DFT results

- bare Co(0001) surface, C atom (bonded to 2 H, N and C) of intact adsorbed BuNH2, coverage 1.19 per nm²: PBEsol ΔSCF on r²SCAN+rVV10 geometries (remark: not checked against measurements; the hole is probably overscreened in this small cell) core-level C 1s binding-energy shift (relative to C bonded to 2 H, N and C in gaseous BuNH2, after adding the adsorbate-free surface's work function) -0.31 eV
- amorphous oxide with a metal composition of In:Ga:Zn = 2:3:1, O atom (neighbours Zn at 1.92 Å (which has 4 O), Ga at 1.95 Å (4 O), In at 2.19 Å (5 O), In at 2.46 Å (6 O); 2.85 Å from the defect) at an O vacancy (charge 0; the missing O was bonded to 1 In and 2 Ga; nearest metals Ga at 1.6 Å, In at 1.7 Å, Ga at 2.2 Å, Zn at 2.9 Å and In at 3.1 Å): LAK with a full core hole on r²SCAN geometries (remark: such values missed their lab check; a learned potential made the glass) O K-edge onset energy relative to that of the same atom in the defect-free cell -0.10 eV, defect-induced shift of the same atom's O K-edge absorption centroid 0.08 eV
- Al3Hf in I4/mmm, isolated [110] wire in vacuum, 0.79 nm in diameter,, D022 structure, 16 atoms per repeat, as Al12Hf4, 300 K, current along the wire: PBEsol on rescaled r²SCAN geometries (remark: not checked against measurements; run without spin, though it may be magnetic) ballistic conductance Gb 2.02 G₀, Sharvin conductance per unit area 0.320 ×10¹⁵ S/m², ballistic conductance per unit area normalised by its bulk value 0.692, σ/σ_bulk (same constant τ) 0.307
- O vacancy with 2 N in place of 2 O beside it near the interface of amorphous Al2O3 on β-Ga2O3(-201), 1.1 Å into the amorphous Al2O3 from interface 1: HISS (remark: one site in one model; a lower structure may be missing; involves a charge at which two N have bonded as N2 or its anion; the defect moves or rebonds away from this site; includes a wider rearrangement of the stack; not checked against measurements) passivation reaction energy (negative if exothermic) exchanging atoms with N2 molecules and O2 molecules (Fermi level at mid-gap of β-Ga2O3) 5.71 eV
- InN(10-10) clean surface, reaction NH2N(CH3)2(g) → NH2* + N(CH3)2* (dissociative adsorption; NH2 goes to the In atom and N(CH3)2 to the N atom) at two bonded surface atoms (bare In and bare N), 1.61 nm² cell: r²SCAN+rVV10 (remark: a carrier lies partly on the slab's underside) Bader charge on the reacting In atom in the transition state 1.54 e
- reaction Rh(acac)(cod)* → Rh(acac)* + cod* on Rh(211) precovered with 5.6 CH3 per nm², 1.78 nm² cell, acac: acetylacetonate, cod: 1,5-cyclooctadiene: harmonic transition-state theory on optB88-vdW//rev-vdW-DF2 (remark: the same calculation in rev-vdW-DF2 missed its lab check on clean surfaces' barriers; the layer rearranges into a higher form than its reference, and a lower one may exist; a lower path may have been missed; DFT didn't follow the whole path; may be too fast, as any rise to the separated fragments isn't counted) log₁₀ of the forward rate constant kf (s⁻¹) at 200 °C -19.9, log₁₀ of the forward rate constant kf (s⁻¹) at 300 °C -14.2, log₁₀ of the forward rate constant kf (s⁻¹) at 400 °C -10.3, log10(reaction probability per collision from the gas) at 300 °C, site blocking by the layer ignored -24.2
- the gas-phase protolysis Zr(CH3O)Cl3 + CH3OH → Zr(CH3O)2Cl2 + HCl: ωB97M-V//ωB97X-D3(BJ) (remark: this method missed its lab check on activation energies; the saddle lies below the separated products) activation enthalpy ΔH‡ at 298 K for the singlet pathway from isolated reactants 4.0 kJ/mol
- amorphous In-Ga-Zn oxide (In:Ga:Zn = 10:1:1), In atom (bonded to 6 O at 2.07 to 2.46 Å) (the lower in coupling of 2 such), defect-free, quenched sample 7: LAK on r²SCAN geometries (remark: such values missed their lab check, which had only other elements; a learned potential made the glass) quadrupole coupling constant C_Q of ¹¹⁵In -288 MHz